DFT results

At the PBEsol ΔSCF on r²SCAN+rVV10 geometries level, a surface Mo atom (bonded to 2 O and 10 Mo, and to O of the adsorbate; 1.1 Å below the adsorbate-free surface's top heavy atom) beside the adsorbed product of the step MoO2Cl2 → MoO2Cl* + Cl* on O-covered Mo(110) (0.50 ML, threefold sites, 2×1) (surface concentration Γ = 0.89 nm⁻²) (remark: its lab check passed, but had no case like this; the product may have lower forms) shows an E_B(Mo 3d5/2) (E_F = 0, calibrated to one experimental line) of 228.39 eV and an E_B(Mo 3d5/2) − E_B(substrate Mo 3d5/2) of 0.49 eV.